monoclinic Sr₂NiPt₅Ga₈ (space group Cm), middle pair
functional: DFT-r2SCAN
shortest distance between the two Ni atoms: 4.082 Å